Relaxed structures from a DFT study of interstitial H near the interface of nitrided SiO2 on Si(110)

They can include metastable forms and reference structures, such as a clean host or a free molecule. Learned potentials proposed many of the starting structures, and made any amorphous part.

A periodic cell (H5N8O68Si155, charge +1), relaxed in r2SCAN:
236
Lattice="10.8886 0 0 0 11.5491 0 -0.726 -0.4287 31.4864" pbc="T T T"
Si 1.325 7.771 0.534
Si 2.544 5.648 0.679
Si 7.757 1.773 0.854
Si 7.971 5.522 0.93
Si 6.679 7.498 0.908
Si 2.813 9.531 0.876
Si 6.542 11.343 0.919
Si 7.965 9.459 1.01
Si 1.259 11.352 0.968
Si 2.361 1.891 1.071
Si 6.514 3.706 1.145
Si 1.09 3.862 1.08
Si 10.783 7.615 2.596
Si 9.329 1.779 2.688
Si 3.839 5.715 2.724
Si 9.354 5.716 2.811
Si 5.31 7.543 2.835
Si 3.796 1.777 2.942
Si 10.61 3.754 2.919
Si 3.965 9.475 2.887
Si 9.361 9.496 2.882
Si 5.22 11.431 2.862
Si 10.735 11.415 2.862
Si 5.113 3.74 2.965
Si 1.142 7.59 4.642
Si 7.979 1.808 4.663
Si 2.493 5.673 4.674
Si 7.98 5.684 4.743
Si 2.517 9.492 4.743
Si 6.627 11.438 4.746
Si 1.151 3.73 4.781
Si 6.615 3.746 4.767
Si 6.616 7.58 4.778
Si 7.978 9.499 4.788
Si 1.156 11.421 4.808
Si 2.492 1.796 4.861
Si 9.321 1.813 6.627
Si 3.872 5.659 6.615
Si 10.682 7.588 6.612
Si 3.899 1.81 6.733
Si 5.255 3.742 6.688
Si 10.683 3.737 6.691
Si 9.328 5.661 6.674
Si 5.234 7.582 6.676
Si 3.88 9.508 6.67
Si 9.317 9.504 6.714
Si 5.253 11.428 6.679
Si 10.67 11.427 6.705
Si 1.157 -0.113 8.616
Si 2.526 1.808 8.644
Si 7.96 1.809 8.568
Si 1.164 3.732 8.6
Si 6.606 3.74 8.605
Si 2.518 5.661 8.553
Si 7.967 5.665 8.604
Si 1.156 7.585 8.554
Si 6.595 7.58 8.603
Si 2.515 9.512 8.59
Si 7.956 9.503 8.634
Si 6.601 11.43 8.617
Si -0.204 -0.116 10.535
Si 9.326 1.807 10.498
Si -0.2 3.733 10.512
Si 5.236 3.739 10.515
Si 3.871 5.662 10.487
Si 9.33 5.663 10.531
Si -0.198 7.589 10.503
Si 5.23 7.587 10.516
Si 3.871 9.51 10.518
Si 5.238 -0.119 10.554
Si 3.884 1.808 10.567
Si 9.323 9.509 10.556
Si 7.953 1.802 12.418
Si 1.16 3.728 12.43
Si 6.604 3.732 12.421
Si 2.514 5.666 12.413
Si 1.154 7.592 12.441
Si 6.596 7.596 12.434
Si 2.522 9.517 12.449
Si 1.157 -0.114 12.459
Si 6.598 -0.116 12.49
Si 2.525 1.798 12.495
Si 7.952 5.671 12.453
Si 7.964 9.512 12.492
Si -0.27 3.724 14.292
Si 5.22 3.717 14.316
Si 3.912 5.667 14.308
Si -0.216 -0.112 14.37
Si 3.878 1.784 14.441
Si 9.286 1.785 14.352
Si 9.309 5.67 14.386
Si -0.212 7.596 14.378
Si 5.255 7.611 14.361
Si 3.907 9.543 14.361
Si 9.326 9.522 14.428
Si 5.288 -0.116 14.471
Si 1.106 3.747 16.155
Si 6.58 3.7 16.206
Si 2.49 5.637 16.16
Si 1.259 7.621 16.219
Si 6.682 7.636 16.242
Si 1.077 -0.123 16.333
Si 2.413 1.825 16.312
Si 7.945 1.798 16.297
Si 7.909 5.644 16.298
Si 2.54 9.577 16.262
Si 8.071 9.522 16.441
Si 6.613 -0.159 16.478
Si 3.921 5.657 17.975
Si 5.224 7.579 18.026
Si 5.222 3.734 18.092
Si -0.169 3.783 18.086
Si 9.405 5.705 18.088
Si -0.026 7.507 18.143
Si 3.745 1.801 18.235
Si 9.316 1.883 18.2
Si 3.793 9.394 18.243
Si -0.26 -0.054 18.314
Si 5.084 -0.083 18.349
Si 9.476 9.401 18.408
O 0.947 3.96 19.311
O 6.313 4.034 19.337
H 8.452 1.949 19.416
O 3.197 5.838 19.451
O 5.935 7.502 19.515
O 2.757 8.894 19.453
O 0.718 0.246 19.611
O 9.024 5.955 19.712
N 0.636 7.072 19.754
O 8.638 9.104 19.825
O 5.631 0.427 19.889
N 3.159 1.447 19.91
Si 1.837 8.052 20.508
Si 1.66 1.061 20.627
Si 10.269 6.324 20.724
Si 4.613 1.314 20.837
Si 1.043 3.906 20.931
Si 5.982 4.072 20.925
Si 3.429 5.688 21.046
Si 5.883 7.188 21.09
O 4.96 2.86 21.173
O 0.89 2.336 21.305
Si 8.57 8.467 21.312
O 1.065 9.235 21.331
N 5.177 5.581 21.361
O 2.501 4.422 21.465
N -0.245 4.868 21.588
O 7.385 7.414 21.59
O 7.328 3.595 21.731
N 2.78 7.161 21.706
O 9.834 7.543 21.721
O 2.016 0.105 21.88
O 5.076 8.341 21.919
O 4.669 0.65 22.315
O 8.439 9.755 22.312
O 8.261 0.917 22.364
Si 1.647 10.216 22.453
Si 7.795 2.462 22.805
Si 3.735 8.125 22.806
O 2.942 9.511 23.122
Si 7.987 11.047 23.093
Si 10.002 4.508 23.154
O 9.175 3.095 23.384
O 0.458 10.471 23.527
O 8.963 5.648 23.643
Si 5.476 0.782 23.699
O 6.481 2.101 23.75
O 6.527 11.057 23.764
O 0.473 4.464 24.044
O 4.189 7.563 24.262
O 6.735 6.87 24.508
O 8.968 10.894 24.545
O 4.396 0.678 24.901
Si 8.155 6.201 24.937
Si -0.23 10.61 24.928
Si 5.31 6.97 25.278
Si 0.934 5.158 25.419
O 0.811 6.799 25.388
H 8.524 11.181 25.376
O 9.067 7.375 25.588
O 0.081 0.42 25.719
O 4.824 5.502 25.684
O 2.397 4.601 25.817
O -0.115 9.294 25.818
H 7.898 5.119 25.894
Si -0.344 7.696 26.129
Si 4.123 -0.081 26.313
O 4.962 10.109 26.281
O -0.239 4.742 26.461
Si 3.83 4.662 26.611
O 5.532 7.725 26.707
O 2.591 11.046 26.704
O 4.643 3.269 26.82
O 8.97 0.066 27.241
Si -0.432 0.794 27.228
Si 5.603 9.167 27.421
O 4.719 0.799 27.515
O -0.501 2.365 27.465
O 7.139 9.67 27.606
O -0.301 7.457 27.72
Si -0.199 3.919 27.837
Si 4.842 2.291 28.101
O 3.56 5.305 28.076
Si 1.887 10.708 28.149
O 0.592 0.122 28.276
Si 8.203 10.638 28.331
O 1.47 9.168 28.383
O 1.265 4.11 28.463
O 9.601 4.541 28.849
O 4.799 9.219 28.846
O 6.21 2.29 28.959
Si 0.671 7.856 28.955
O 9.358 9.736 28.989
O 3.634 2.696 29.07
Si 2.305 5.184 29.11
O 1.723 6.675 29.203
O 2.949 11.037 29.332
O 7.474 0.023 29.407
O 8.611 2.395 29.772
Si 7.264 1.538 29.971
Si 3.994 9.996 30.047
Si 9.134 3.85 30.24
H 2.74 0.968 30.531
N -0.124 8.016 30.481
Si 9.673 9.348 30.535
Si 3.441 3.101 30.628
N 2.638 4.639 30.696
O 8.073 4.803 30.994
O 3.116 9.047 31.028
O 4.986 10.879 30.957
N 2.65 1.726 31.2
O -0.484 3.534 31.158
H 5.079 7.101 31.186
O 8.262 8.974 31.2
O -0.547 10.666 31.21
O 4.896 3.368 31.256

A periodic cell (H5N8O68Si155, net moment 1 μB), relaxed in r2SCAN:
236
Lattice="10.8886 0 0 0 11.5491 0 -0.726 -0.4287 31.4864" pbc="T T T"
Si 1.325 7.761 0.529
Si 2.54 5.634 0.678
Si 7.75 1.761 0.861
Si 7.961 5.503 0.93
Si 6.67 7.481 0.915
Si 2.81 9.521 0.874
Si 6.54 11.327 0.917
Si 7.958 9.44 1.019
Si 1.247 11.336 0.968
Si 2.35 1.877 1.063
Si 1.081 3.851 1.078
Si 6.504 3.688 1.153
Si 10.78 7.604 2.594
Si 9.321 1.767 2.691
Si 3.829 5.701 2.728
Si 9.349 5.704 2.809
Si 5.3 7.528 2.84
Si 3.789 1.761 2.937
Si 10.604 3.741 2.92
Si 3.959 9.464 2.888
Si 9.356 9.483 2.89
Si 5.218 11.417 2.862
Si 10.729 11.403 2.867
Si 5.102 3.726 2.97
Si 1.135 7.578 4.642
Si 7.976 1.796 4.665
Si 2.487 5.661 4.677
Si 7.975 5.671 4.741
Si 2.511 9.479 4.743
Si 6.623 11.426 4.748
Si 1.146 3.716 4.781
Si 6.609 3.733 4.768
Si 6.611 7.567 4.779
Si 7.973 9.487 4.792
Si 1.151 11.408 4.81
Si 2.488 1.782 4.859
Si 9.316 1.8 6.628
Si 3.867 5.646 6.615
Si 10.678 7.575 6.613
Si 3.894 1.797 6.731
Si 5.252 3.73 6.689
Si 10.679 3.724 6.691
Si 9.323 5.648 6.673
Si 5.23 7.569 6.677
Si 3.875 9.495 6.669
Si 9.313 9.491 6.716
Si 5.249 11.416 6.679
Si 10.667 11.414 6.708
Si 2.523 1.795 8.643
Si 7.957 1.796 8.569
Si 1.16 3.719 8.599
Si 6.603 3.727 8.605
Si 2.515 5.648 8.553
Si 7.964 5.652 8.604
Si 1.152 7.572 8.553
Si 6.591 7.567 8.602
Si 2.512 9.499 8.59
Si 7.953 9.491 8.635
Si 1.154 11.424 8.617
Si 6.597 11.417 8.618
Si -0.205 -0.129 10.536
Si 9.324 1.794 10.498
Si -0.202 3.719 10.511
Si 5.234 3.726 10.515
Si 3.868 5.648 10.486
Si 9.327 5.649 10.531
Si -0.2 7.576 10.504
Si 5.227 7.574 10.515
Si 3.868 9.497 10.517
Si 5.235 -0.133 10.554
Si 3.88 1.795 10.566
Si 9.321 9.496 10.554
Si 7.952 1.787 12.416
Si 1.157 3.713 12.429
Si 6.603 3.716 12.42
Si 2.512 5.651 12.411
Si 1.152 7.578 12.443
Si 6.593 7.582 12.431
Si 2.521 9.503 12.449
Si 1.155 -0.128 12.459
Si 6.596 -0.13 12.489
Si 2.525 1.785 12.496
Si 7.951 5.657 12.453
Si 7.963 9.497 12.487
Si -0.274 3.708 14.29
Si 5.222 3.701 14.315
Si 3.913 5.649 14.303
Si -0.217 -0.128 14.37
Si 3.878 1.768 14.442
Si 9.284 1.768 14.351
Si 9.306 5.655 14.387
Si -0.211 7.58 14.38
Si 5.252 7.595 14.356
Si 3.907 9.529 14.361
Si 9.325 9.506 14.42
Si 5.289 -0.131 14.471
Si 1.105 3.724 16.149
Si 6.581 3.686 16.205
Si 2.49 5.613 16.151
Si 1.268 7.601 16.216
Si 6.679 7.622 16.235
Si 1.072 -0.143 16.335
Si 2.411 1.802 16.313
Si 7.945 1.783 16.297
Si 7.91 5.633 16.301
Si 2.541 9.56 16.261
Si 8.072 9.506 16.427
Si 6.612 -0.176 16.477
Si 3.919 5.632 17.967
Si 5.214 7.558 18.015
Si 5.221 3.709 18.091
Si -0.169 3.768 18.081
Si 9.422 5.698 18.083
Si -0.001 7.495 18.148
Si 3.736 1.778 18.242
Si 9.315 1.867 18.2
Si 3.788 9.378 18.248
Si -0.269 -0.075 18.319
Si 5.079 -0.104 18.349
Si 9.476 9.37 18.389
O 0.943 3.963 19.301
O 6.322 4.01 19.318
H 8.446 1.937 19.409
O 3.195 5.818 19.436
O 5.934 7.458 19.489
O 2.747 8.899 19.453
O 0.712 0.225 19.607
O 9.048 5.935 19.701
N 0.647 7.081 19.764
O 8.617 9.022 19.762
O 5.621 0.4 19.88
N 3.15 1.413 19.904
Si 1.843 8.063 20.537
Si 1.649 1.041 20.634
Si 10.272 6.331 20.734
Si 4.606 1.284 20.842
Si 1.036 3.904 20.926
Si 5.991 4.037 20.914
Si 3.435 5.673 21.035
O 4.949 2.838 21.129
Si 5.905 7.131 21.067
O 0.878 2.331 21.28
N 5.178 5.542 21.337
Si 8.537 8.452 21.287
O 1.094 9.231 21.386
O 2.499 4.413 21.451
O 7.417 7.313 21.534
N -0.241 4.871 21.589
O 7.331 3.564 21.712
N 2.813 7.155 21.695
O 9.831 7.562 21.705
O 1.993 0.105 21.893
O 5.133 8.295 21.899
O 8.291 9.757 22.185
O 4.652 0.644 22.318
O 8.233 0.901 22.334
Si 1.695 10.213 22.515
Si 7.798 2.422 22.795
Si 3.791 8.118 22.787
O 3.063 9.534 23.058
Si 8.033 11.02 23.136
Si 9.999 4.498 23.157
O 9.172 3.093 23.366
O 8.976 5.653 23.64
Si 5.499 0.751 23.694
O 6.465 2.102 23.73
O 0.645 10.41 23.692
O 6.523 11.038 23.737
O 0.473 4.468 24.048
O 4.21 7.551 24.25
O 9.04 10.853 24.381
O 6.738 6.839 24.505
O 4.404 0.668 24.895
Si 8.15 6.159 24.943
Si -0.35 10.613 24.917
Si 5.321 6.964 25.279
Si 0.917 5.177 25.423
O 0.784 6.813 25.389
O 4.818 5.502 25.694
O 9.038 7.302 25.662
O 0.044 0.396 25.753
O 2.383 4.625 25.837
H 7.87 5.035 25.846
O -0.211 9.299 25.862
Si -0.374 7.712 26.147
Si 4.126 -0.087 26.302
O 4.944 10.09 26.288
H 7.636 2.667 26.368
O -0.252 4.745 26.463
Si 3.821 4.667 26.618
O 5.545 7.718 26.709
O 2.597 11.058 26.712
O 4.63 3.271 26.828
Si -0.444 0.791 27.243
O 8.958 0.146 27.388
Si 5.606 9.163 27.422
O 4.728 0.791 27.509
O -0.454 2.372 27.491
O 7.126 9.673 27.639
O -0.274 7.429 27.739
Si -0.202 3.924 27.836
Si 4.84 2.279 28.096
O 3.569 5.307 28.091
Si 1.882 10.724 28.145
O 0.6 0.135 28.303
O 1.476 9.179 28.398
Si 8.192 10.647 28.352
O 1.252 4.159 28.481
O 9.584 4.529 28.853
O 4.791 9.201 28.852
O 6.198 2.274 28.979
Si 0.689 7.862 28.958
O 9.331 9.706 29.006
O 3.631 2.685 29.071
Si 2.312 5.205 29.12
O 1.765 6.707 29.248
O 2.95 11.038 29.339
O 7.436 -0.026 29.479
O 8.602 2.369 29.786
Si 7.254 1.51 29.975
Si 3.987 9.987 30.039
Si 9.12 3.83 30.234
H 2.722 0.961 30.52
N -0.118 8.007 30.489
Si 9.661 9.324 30.538
Si 3.433 3.089 30.623
N 2.641 4.633 30.704
O 8.057 4.78 30.997
O 3.112 9.04 31.034
O 4.971 10.863 30.971
N 2.637 1.715 31.195
O -0.502 3.529 31.167
H 5.068 7.088 31.195
O 8.269 8.921 31.229
O -0.573 10.645 31.231
O 4.883 3.347 31.269

A periodic cell (H5N8O68Si155, net moment 1 μB), relaxed in r2SCAN:
236
Lattice="10.8886 0 0 0 11.5491 0 -0.726 -0.4287 31.4864" pbc="T T T"
Si 1.269 7.787 0.511
Si 7.774 1.713 0.742
Si 2.539 5.675 0.658
Si 7.961 5.484 0.91
Si 6.679 7.478 0.895
Si 2.739 9.537 0.933
Si 6.561 11.293 0.918
Si 1.201 11.369 0.938
Si 2.349 1.896 1.025
Si 1.075 3.879 1.04
Si 7.99 9.424 0.997
Si 6.529 3.645 1.114
Si 9.283 1.768 2.64
Si 10.769 7.593 2.587
Si 3.838 5.699 2.707
Si 9.34 5.699 2.798
Si 5.302 7.532 2.818
Si 3.785 1.768 2.91
Si 5.124 3.713 2.943
Si 10.6 3.726 2.89
Si 3.944 9.47 2.91
Si 9.358 9.48 2.886
Si 5.219 11.411 2.853
Si 10.71 11.414 2.853
Si 7.974 1.794 4.646
Si 1.135 7.571 4.626
Si 2.497 5.649 4.658
Si 7.971 5.663 4.728
Si 6.612 11.432 4.744
Si 2.491 1.778 4.84
Si 1.139 3.715 4.755
Si 6.602 3.731 4.759
Si 6.606 7.572 4.764
Si 2.505 9.475 4.757
Si 7.97 9.487 4.78
Si 1.142 11.414 4.792
Si 9.313 1.801 6.613
Si 3.863 5.646 6.606
Si 10.682 7.568 6.6
Si 3.889 1.8 6.722
Si 5.25 3.725 6.684
Si 10.681 3.719 6.676
Si 9.318 5.649 6.663
Si 5.231 7.565 6.667
Si 3.871 9.497 6.676
Si 9.313 9.494 6.705
Si 5.249 11.414 6.68
Si 10.669 11.414 6.698
Si 2.517 5.644 8.548
Si 1.149 7.574 8.549
Si 2.525 1.793 8.64
Si 7.962 1.793 8.562
Si 1.157 3.721 8.589
Si 6.601 3.728 8.601
Si 7.968 5.648 8.599
Si 6.591 7.569 8.595
Si 2.515 9.495 8.597
Si 7.96 9.487 8.628
Si 1.153 11.425 8.612
Si 6.597 11.419 8.617
Si -0.2 -0.13 10.536
Si 9.325 1.796 10.495
Si -0.197 3.718 10.509
Si 5.239 3.724 10.517
Si 3.869 5.651 10.483
Si 9.328 5.652 10.53
Si -0.195 7.574 10.505
Si 5.233 7.572 10.513
Si 3.869 9.499 10.525
Si 5.241 -0.134 10.558
Si 3.881 1.798 10.567
Si 9.323 9.499 10.553
Si 7.959 1.787 12.42
Si 1.159 3.717 12.43
Si 6.606 3.719 12.424
Si 2.519 5.651 12.414
Si 1.155 7.581 12.446
Si 6.598 7.585 12.43
Si 1.159 -0.123 12.461
Si 6.6 -0.126 12.496
Si 2.531 1.786 12.502
Si 7.959 5.656 12.457
Si 2.527 9.504 12.458
Si 7.97 9.497 12.489
Si -0.265 3.71 14.298
Si 5.23 3.702 14.325
Si 3.918 5.653 14.307
Si -0.207 -0.126 14.376
Si 9.289 1.773 14.357
Si 9.311 5.66 14.394
Si -0.201 7.582 14.389
Si 5.259 7.598 14.356
Si 3.913 9.535 14.37
Si 9.331 9.511 14.424
Si 5.298 -0.127 14.482
Si 3.882 1.773 14.452
Si 1.113 3.727 16.158
Si 6.586 3.694 16.218
Si 2.501 5.613 16.159
Si 1.281 7.605 16.225
Si 6.68 7.634 16.235
Si 1.081 -0.14 16.342
Si 2.424 1.802 16.332
Si 7.954 1.789 16.307
Si 7.916 5.642 16.309
Si 2.557 9.561 16.276
Si 8.08 9.512 16.431
Si 6.617 -0.167 16.493
Si 3.926 5.639 17.979
Si 5.227 7.562 18.025
Si 5.233 3.715 18.111
Si -0.161 3.779 18.092
Si 9.431 5.712 18.09
Si 9.324 1.877 18.21
Si 0.018 7.503 18.161
Si -0.26 -0.068 18.328
Si 3.746 1.787 18.268
Si 3.792 9.385 18.278
Si 5.09 -0.099 18.378
Si 9.487 9.373 18.393
O 0.948 3.989 19.307
O 6.33 4.015 19.334
H 8.448 1.942 19.414
O 3.204 5.833 19.442
O 5.986 7.434 19.471
O 2.735 8.925 19.468
O 0.731 0.238 19.6
O 9.058 5.942 19.702
N 0.655 7.101 19.776
O 8.628 9.004 19.751
O 5.63 0.409 19.901
N 3.165 1.417 19.922
Si 1.656 1.053 20.643
Si 1.839 8.09 20.569
Si 10.282 6.335 20.743
Si 4.617 1.289 20.88
Si 1.04 3.922 20.939
Si 5.997 4.046 20.936
Si 3.441 5.694 21.047
O 4.95 2.849 21.14
Si 5.928 7.141 21.06
O 0.881 2.346 21.269
N 5.188 5.559 21.338
Si 8.565 8.463 21.294
O 1.093 9.253 21.428
O 2.505 4.43 21.452
O 7.43 7.341 21.548
N -0.24 4.88 21.596
O 7.332 3.577 21.732
N 2.821 7.176 21.702
O 9.848 7.562 21.712
O 5.136 8.321 21.839
O 1.993 0.125 21.901
O 8.39 9.789 22.162
O 8.271 0.93 22.294
O 4.673 0.653 22.353
Si 1.715 10.24 22.554
Si 7.821 2.428 22.805
Si 3.821 8.152 22.773
O 3.112 9.575 23.021
Si 8.117 11.051 23.114
Si 10.001 4.522 23.18
O 9.186 3.111 23.374
Si 5.562 0.703 23.717
O 6.508 2.071 23.748
O 8.975 5.673 23.662
O 6.599 11.006 23.678
O 0.734 10.452 23.776
O 0.486 4.494 24.045
O 4.255 7.61 24.227
O 9.136 10.942 24.342
O 6.76 6.885 24.554
O 4.526 0.532 24.946
Si 8.165 6.184 24.985
Si -0.298 10.664 24.983
O 0.813 6.865 25.338
Si 5.318 6.982 25.29
Si 0.92 5.231 25.413
O 4.78 5.502 25.588
O 9.072 7.309 25.698
O 0.082 0.407 25.859
O 2.363 4.651 25.855
H 7.871 5.052 25.87
O -0.199 9.318 25.878
Si -0.334 7.734 26.154
Si 4.285 -0.166 26.395
O -0.272 4.859 26.446
Si 3.82 4.718 26.595
O 5.247 10.124 26.55
H 7.957 10.439 26.647
O 2.759 10.908 26.738
O 4.64 3.334 26.81
O 5.429 7.653 26.752
Si -0.322 0.899 27.365
O 4.698 0.87 27.544
O -0.237 2.502 27.456
O -0.157 7.412 27.733
Si 5.62 8.99 27.66
O 9.139 0.411 27.789
Si -0.173 4.045 27.824
Si 4.844 2.356 28.082
O 3.602 5.395 28.063
Si 8.147 10.561 28.111
Si 1.991 10.771 28.174
O 0.857 0.329 28.334
O 7.042 9.209 28.311
O 1.239 4.389 28.503
O 1.444 9.281 28.452
O 9.553 4.558 28.828
O 6.213 2.385 28.948
O 4.533 8.984 28.909
O 9.381 9.738 28.916
O 3.629 2.781 29.05
Si 0.729 7.929 28.976
Si 2.37 5.344 29.124
O 7.285 -0.042 29.244
O 1.882 6.857 29.331
O 3.022 11.054 29.409
Si 7.277 1.457 29.792
O 8.611 2.365 29.785
Si 3.947 9.906 30.092
Si 9.109 3.833 30.196
Si 9.639 9.377 30.439
H 2.711 1.012 30.474
N -0.134 8.041 30.484
Si 3.426 3.146 30.601
N 2.669 4.704 30.703
O 8.059 4.785 30.987
O 5.003 10.724 30.996
O -0.503 3.562 31.138
O 3.035 9.041 31.125
N 2.624 1.763 31.161
H 5.068 7.085 31.183
O 8.288 8.968 31.217
O -0.583 10.679 31.192
O 4.87 3.367 31.273

A periodic cell (H5N8O68Si155, net moment 1 μB), relaxed in r2SCAN:
236
Lattice="10.8886 0 0 0 11.5491 0 -0.726 -0.4287 31.4864" pbc="T T T"
Si 1.31 7.752 0.545
Si 2.526 5.627 0.689
Si 7.744 1.75 0.86
Si 7.96 5.498 0.94
Si 6.667 7.474 0.915
Si 2.8 9.512 0.883
Si 6.529 11.319 0.928
Si 7.952 9.438 1.018
Si 1.246 11.333 0.978
Si 2.351 1.87 1.081
Si 1.075 3.838 1.088
Si 6.499 3.683 1.15
Si 10.768 7.593 2.604
Si 9.316 1.758 2.697
Si 3.823 5.691 2.729
Si 9.34 5.693 2.818
Si 5.296 7.516 2.841
Si 10.596 3.73 2.928
Si 3.952 9.449 2.893
Si 9.347 9.474 2.888
Si 5.206 11.405 2.869
Si 10.721 11.391 2.87
Si 3.783 1.752 2.951
Si 5.098 3.714 2.97
Si 1.13 7.57 4.647
Si 7.965 1.79 4.672
Si 2.481 5.652 4.681
Si 2.506 9.47 4.75
Si 1.14 3.709 4.787
Si 6.602 3.729 4.772
Si 7.968 5.664 4.752
Si 6.604 7.561 4.783
Si 7.965 9.478 4.794
Si 1.145 11.399 4.814
Si 6.617 11.418 4.752
Si 2.48 1.774 4.871
Si 9.314 1.8 6.628
Si 3.865 5.651 6.618
Si 10.673 7.574 6.618
Si 3.893 1.801 6.737
Si 5.245 3.732 6.694
Si 10.675 3.723 6.698
Si 9.322 5.65 6.679
Si 5.226 7.57 6.684
Si 3.875 9.499 6.674
Si 9.311 9.494 6.718
Si 5.246 11.418 6.687
Si 10.662 11.414 6.713
Si 1.156 -0.112 8.615
Si 2.523 1.805 8.649
Si 7.957 1.804 8.569
Si 1.163 3.732 8.6
Si 6.605 3.739 8.604
Si 2.513 5.659 8.557
Si 7.963 5.662 8.609
Si 1.154 7.587 8.554
Si 6.593 7.581 8.604
Si 2.513 9.511 8.595
Si 7.955 9.501 8.64
Si 6.601 11.428 8.617
Si -0.201 -0.109 10.535
Si 9.334 1.817 10.495
Si -0.198 3.739 10.512
Si 5.237 3.745 10.515
Si 3.877 5.671 10.481
Si 9.336 5.673 10.528
Si -0.196 7.597 10.503
Si 5.233 7.594 10.518
Si 3.878 9.519 10.513
Si 5.242 -0.114 10.555
Si 3.892 1.816 10.565
Si 9.331 9.519 10.552
Si 7.964 1.821 12.415
Si 1.17 3.745 12.422
Si 6.613 3.751 12.414
Si 2.523 5.68 12.408
Si 7.961 5.688 12.45
Si 1.163 7.609 12.434
Si 6.606 7.616 12.429
Si 2.532 9.53 12.446
Si 1.168 -0.096 12.454
Si 6.611 -0.095 12.487
Si 2.536 1.814 12.493
Si 7.975 9.528 12.49
Si 9.304 1.81 14.344
Si -0.255 3.749 14.285
Si 5.234 3.742 14.31
Si 3.927 5.693 14.297
Si -0.2 -0.088 14.367
Si 3.898 1.808 14.433
Si 9.324 5.694 14.376
Si -0.201 7.619 14.372
Si 5.267 7.634 14.358
Si 9.341 9.548 14.424
Si 3.922 9.568 14.356
Si 5.304 -0.092 14.468
Si 1.127 3.774 16.145
Si 6.596 3.724 16.199
Si 2.509 5.665 16.151
Si 1.276 7.648 16.21
Si 6.699 7.661 16.238
Si 1.092 -0.097 16.326
Si 2.432 1.849 16.305
Si 7.963 1.822 16.29
Si 7.925 5.668 16.289
Si 2.556 9.603 16.256
Si 8.087 9.547 16.435
Si 6.628 -0.134 16.47
Si 3.938 5.68 17.966
Si 5.239 7.602 18.02
Si -0.15 3.805 18.074
Si 5.237 3.754 18.085
Si 9.423 5.727 18.076
Si -0.01 7.529 18.132
Si 3.759 1.821 18.228
Si 9.333 1.907 18.19
Si 3.808 9.417 18.234
Si 5.101 -0.063 18.34
Si -0.246 -0.033 18.305
Si 9.491 9.422 18.396
O 0.961 3.979 19.309
O 6.323 4.049 19.34
H 8.475 1.977 19.411
O 3.211 5.854 19.446
O 5.935 7.526 19.52
O 2.776 8.917 19.455
O 0.724 0.262 19.615
O 9.039 5.971 19.705
N 0.651 7.089 19.75
O 8.652 9.119 19.819
O 5.644 0.445 19.89
N 3.168 1.463 19.908
Si 1.851 8.071 20.499
Si 1.671 1.077 20.624
Si 10.284 6.341 20.715
Si 4.621 1.329 20.832
Si 1.055 3.922 20.925
Si 5.987 4.086 20.924
Si 3.439 5.704 21.039
Si 5.893 7.202 21.09
O 4.967 2.873 21.181
O 0.903 2.353 21.306
Si 8.582 8.476 21.3
O 1.077 9.248 21.33
N 5.186 5.595 21.364
O 2.511 4.441 21.464
N -0.235 4.883 21.585
O 7.398 7.424 21.586
O 7.331 3.607 21.736
N 2.792 7.178 21.701
O 9.845 7.555 21.717
O 2.02 0.122 21.884
O 5.095 8.35 21.937
O 4.673 0.661 22.312
O 8.445 9.762 22.307
O 8.263 0.924 22.363
Si 1.658 10.23 22.45
Si 7.797 2.47 22.803
Si 3.742 8.135 22.805
Si 10.005 4.515 23.144
O 2.955 9.525 23.121
Si 7.989 11.051 23.086
O 9.179 3.102 23.379
O 0.47 10.474 23.531
O 8.963 5.654 23.635
Si 5.478 0.785 23.697
O 6.485 2.104 23.754
O 6.53 11.06 23.76
O 0.469 4.466 24.046
O 4.182 7.564 24.265
O 6.725 6.856 24.505
O 8.97 10.895 24.539
O 4.398 0.669 24.899
Si 8.149 6.194 24.929
Si -0.23 10.606 24.926
Si 5.301 6.963 25.276
Si 0.924 5.151 25.426
O 0.8 6.792 25.399
H 8.526 11.181 25.371
O 9.055 7.37 25.588
O 0.077 0.413 25.722
O 4.81 5.496 25.686
O 2.387 4.595 25.825
O -0.125 9.287 25.813
H 7.897 5.106 25.88
Si -0.357 7.692 26.133
Si 4.118 -0.091 26.311
O 4.961 10.101 26.283
O -0.25 4.729 26.465
Si 3.82 4.656 26.618
O 5.528 7.716 26.705
O 2.586 11.029 26.7
O 4.634 3.263 26.826
O 8.965 0.051 27.242
Si -0.438 0.781 27.233
Si 5.598 9.156 27.424
O 4.704 0.793 27.512
O -0.508 2.352 27.468
O 7.136 9.654 27.605
O -0.322 7.453 27.723
Si -0.207 3.906 27.843
Si 4.828 2.282 28.107
O 3.552 5.297 28.083
Si 1.883 10.691 28.148
O 0.59 0.109 28.275
Si 8.195 10.625 28.334
O 1.46 9.152 28.378
O 1.261 4.095 28.458
O 4.791 9.202 28.845
O 9.597 4.525 28.859
O 6.194 2.276 28.964
Si 0.656 7.845 28.96
O 9.35 9.727 28.994
O 3.616 2.683 29.073
Si 2.295 5.17 29.117
O 1.706 6.659 29.193
O 2.946 11.017 29.328
O 7.455 0.011 29.399
O 8.594 2.379 29.761
Si 7.248 1.522 29.979
Si 3.984 9.974 30.053
Si 9.125 3.826 30.248
H 2.733 0.95 30.538
N -0.138 8 30.483
Si 9.66 9.332 30.543
Si 3.425 3.085 30.635
N 2.623 4.623 30.699
O 8.065 4.779 31.001
O 3.097 9.025 31.024
O 4.976 10.855 30.959
N 2.634 1.71 31.203
O -0.495 3.493 31.158
H 5.072 7.074 31.188
O 8.246 8.959 31.199
O -0.557 10.65 31.212
O 4.883 3.35 31.255
